B2GP-PLYP-D3(BJ)//ωB97X-D3(BJ) run on electron ionization of gaseous ScCl₃(PH₃) with neutral loss of ScCl₃ to leave PH₃⁺ and 2 free electrons (remark: not checked against measurements) finished: thermochemical threshold at 0 K = 10.72 eV
CCSD(T)//ωB97X-D3(BJ) run on electron-impact ion-pair formation from gas-phase GeCl₂(NH₂) yielding GeCl₂⁺ and NH₂⁻ (remark: not checked against measurements) finished: thermochemical threshold at 0 K = 11.06 eV
B2GP-PLYP-D3(BJ)//ωB97X-D3(BJ) run on electron-impact ion-pair formation from gas-phase SiH(OH)₂ yielding SiH(OH)⁺ and OH⁻ (remark: not checked against measurements) finished: thermochemical threshold at 0 K = 10.84 eV
B2GP-PLYP-D3(BJ)//ωB97X-D3(BJ) run on the gas-phase dissociative electron attachment e⁻ + SnCl → Sn⁻ + Cl (remark: not checked against measurements) finished: thermochemical threshold at 0 K = 2.73 eV
CCSD(T)//ωB97X-D3(BJ) run on gas-phase electron-impact dissociative ionization e + GeH₃I → GeH₃⁺ + I + 2e (remark: not checked against measurements) finished: thermochemical threshold at 0 K = 10.76 eV
CCSD(T)//ωB97X-D3(BJ) run on gas-phase ion-pair formation e⁻ + BMe2(O2CH) → BMe(O2CH)⁺ + CH3⁻ + e⁻ (remark: not checked against measurements) finished: thermochemical threshold at 0 K = 10.55 eV
r2SCAN-D4//ωB97X-D3(BJ) run on gas-phase dissociative electron attachment e⁻ + SiCl3(StBu) → SiCl3 + StBu⁻ (remark: not checked against measurements) finished: thermochemical threshold at 0 K = 1.57 eV
r2SCAN-D4//ωB97X-D3(BJ) run on ionizing collision of an electron with a free SbHCl molecule producing SbCl + H⁺ + 2e (remark: not checked against measurements) finished: thermochemical threshold at 0 K = 16.09 eV
ωB97M-V//ωB97X-D3(BJ) run on electron ionization of gaseous TaF₄(OH) with neutral loss of TaF₄ to leave OH⁺ and 2 free electrons (remark: not checked against measurements) finished: thermochemical threshold at 0 K = 17.95 eV
PBE0-D3(BJ)//ωB97X-D3(BJ) run on gas-phase dissociative electron attachment e⁻ + TeMe(NHMe) → TeMe + NHMe⁻ (remark: not checked against measurements) finished: thermochemical threshold at 0 K = 1.60 eV
CCSD(T)//ωB97X-D3(BJ) run on gas-phase DEA pathway from W(OH)₃ to the fragment anion OH⁻ and its neutral counterpart W(OH)₂ (remark: not checked against measurements; a ground state's spin is unsure) finished: thermochemical threshold at 0 K = 2.42 eV
B2GP-PLYP-D3(BJ)//ωB97X-D3(BJ) run on gas-phase ion-pair formation e⁻ + Ti(iPr)Cl3 → Ti(iPr)Cl2⁺ + Cl⁻ + e⁻ (remark: not checked against measurements) finished: thermochemical threshold at 0 K = 8.21 eV